Computed values

According to PBEsol, Cd2Mg5S7 [R3m] has a bulk modulus K of 59 GPa.

According to HSE06, RbTaF₃ [#221] (-2.25% (001) biaxial strain, out-of-plane dimension fixed) has a calculated energy gap of 0.00 eV.

At the HSE06 level, Cs₂ZnGeTe₄ [#121] shows an E_f of -0.71 eV per atom.

At the TASK level, InSe [#58] shows a calculated smallest direct gap of 2.110 eV. In the lab, InSe (rhombohedral, R3m) shows a smallest direct gap of 1.35 eV.

According to M06-SX, P₂S₃ [#2] (with the lattice vectors of As₂S₃) has a calculated energy gap of 3.05 eV.

At the r²SCAN+D3(BJ) level, HfZrS₃Se [#8] (remark: without LO-TO splitting) shows an ω_max(Γ) of 319 cm^-1.

According to r2SCAN, KBrF₂ [#166] has a minimum optical phonon frequency ω_min at the Γ point (imaginary modes negative) of 99.50 cm^-1.

At the PBEsol level, YScAlN₃ [#156] (-0.8% strain applied along the [11̄00] axis) shows a calculated energy gap of 0.24 eV.

According to PBEsol, LaAuSi [#119] has an atomic volume of 22.7 Å^3/atom.

According to WC, MgSc₃Pd₂ [#123] has a calculated energy gap of 0.00 eV.

According to AM05, MnPtNi₄ [#65] has a DOS near EF (about ±0.2 eV) of 1.138 states/eV per atom, a spin polarisation in the vicinity of the Fermi level of -44.78 % and a maximum spin magnetic moment on a single atom of 3.352 Bohr magnetons.

At the OFR2 level, PdCu₄Sb [#216] (pressure: 4 GPa) shows a DOS near EF (about ±0.2 eV) of 0.387 states/eV per atom.

According to r2SCAN, MgGa₂PbN₄ [#121] (remark: without LO-TO splitting) has an ω_max(Γ) of 612 cm^-1.

According to r2SCAN, Ba₂MgCdGa₆ [#21] has an atomic volume of 23.7 Å^3/atom.

At the HSE06 level, Cd₂Si₂P₃Sb [#5] shows a calculated smallest direct gap of 1.475 eV.

At the r2SCAN level, Ba₂PtSe [#166] shows an atomic volume of 34.7 Å^3/atom.

According to r²SCAN+rVV10, Mg3Pt2ZnSi2 [P3m1] has an E_f of -0.59 eV per atom.

According to BEEF-vdW, BaSnV₂O₈ [#164] has an effective mass of electrons of 3.00 m_e.

According to HISS+SOC, Ca₂HgSi [#225] has a polycrystalline P-wave velocity of 4.172 km/s, a shear sound speed (polycrystalline) of 2.561 km/s and a Debye temperature derived from elastic moduli of 287.3 K.

According to r2SCAN, Cs₃RbPd₂Te₄ [#5] (pressure: 4 GPa) (remark: doubtful) has a static relative permittivity of 8.8.

At the GW (G0W0@r²SCAN) level, 1T-HfS₂ (ε_biax = +0.75% in the (0001) plane) shows a calculated energy gap of 2.23 eV. Measurements on HfS2 (P-3m1) find a band gap of 1.96 eV (n-type).

At the r²SCAN+SOC level, PdPtB2 [I-4m2] (at 4.5 GPa) shows an atomic volume of 13.2 Å^3/atom.

According to LDA, Mo₃Cu [#71] has an E_f of 0.26 eV per atom.

According to r2SCAN, GaAl₂N₃ [#44] has an a of 3.122 Å, a unit cell dimension b of 9.364 Å, a lattice parameter c of 4.409 Å, a ρ of 4.270 g cm⁻³, a mean NN distance of 1.896 Å and a smallest first-neighbour distance of nitrogen of 1.884 Å.